Computed values

Q: What does DFT-r2SCAN give for Li₄Sn₃Se₈ (lithium tin selenide) in C2/m, no. 12?
A: The E_f is -0.80 eV/atom.

As measured, MgTe (P63mc) has a formation enthalpy of -209.3 kJ/mol (wurtzite, 298 K).
Q: What does DFT-r2SCAN give for wurtzite MgTe?
A: The E_f is -1.06 eV/atom.

Task: estimate the DFT-r2SCAN result for PtZr8Ge7O32 in C2.
Answer: E_f -2.69 eV/atom

Q: What does r²SCAN+rVV10 give for Ag₁₆CuHg₈Sn₇Se₈S₂₄ in Cm, no. 8?
A: The E_f is -0.25 eV/atom.